DFT results

* Co₄FeSc₅ (No. 123): r²SCAN+rVV10 total magnetic moment per atom 0.30 μ_B/atom
* BaPbCdO2Cl2 (Cm): mBJ effective mass of electrons 0.95 m_0
* AlAsGa₂O₇ (No. 8): r²SCAN calculated band gap 3.86 eV
* MgS₃Sn₂ (No. 139): LDA (VWN) calculated lowest direct band-gap energy E_dir 0.617 eV
* LuIn2Ga2N5 (Imm2): r²SCAN calculated lowest direct band-gap energy E_dir 1.075 eV
* ScPOTeSe2 (P1), on the lattice of AlPOTeSe2: r²SCAN (remark: without LO-TO splitting) ω_max(Γ) 920 cm⁻¹
* GaMgSnY (No. 47): MACE-MPA-0 (machine-learned potential) (remark: without LO-TO splitting) ω_max(Γ) 235 cm⁻¹
* Ge3S2Te (P-3m1): LDA (remark: doubtful: the gap is so narrow that the bands may be crossed or inverted) calculated lowest direct band-gap energy E_dir 0.091 eV
* Cd₂O₄Zr (No. 74), fixed Mg₂ZrO₄ cell: HISS calculated lowest direct band-gap energy E_dir 4.904 eV
* CoFePt₄Ta₂ (No. 65): EAM (force field) G_Hill 55.25 GPa, modulus of elasticity (Hill average) 153.3 GPa, ν (Hill average) 0.387, longitudinal sound speed in the polycrystalline material 4.085 km s⁻¹, speed of sound (shear waves, polycrystal) 1.752 km s⁻¹, θD from the mean sound velocity 241.8 K
* CdMg₂Te₃ (No. 36): r²SCAN crystallographic density Dx 4.390 g/cm^3, average nearest-neighbour interatomic distance 2.804 angstrom, unit-cell edge length a 13.78 angstrom, b 7.953 angstrom, lattice parameter c 7.511 angstrom, mean bond length between the Mg site and its 4 nearest neighbours 2.798 angstrom
* Be₃Hg₃S₄Se₂ (No. 156): HSE effective mass of electrons 0.13 m_0
* CdPb₄Se₂Te₃ (No. 160): HSE calculated lowest direct band-gap energy E_dir 1.115 eV
* CaO₆PbSrZr (No. 146), uniaxial strain ε = -0.8% along [11̄00]: r²SCAN static εr 21.1
* YAlCO (P63mc): r²SCAN effective mass of electrons 0.49 m_0
* AlAs₃Ga₃Sb (No. 25): GGA-PBEsol bulk modulus K 64 GPa